crystal & system & functional & remark & segregation energy from a substitutional site in bulk IrAl (negative if bound) (most stable site) [eV] \\
\hline
Σ5 (310)[001] symmetric tilt coincidence-site-lattice boundary in CsCl-type IrAl with P occupying the Ir site & one solute atom per 0.85 nm² & GGA-PBEsol & not checked against measurements; the solute relaxes over 1 Å off that site & -1.93 \\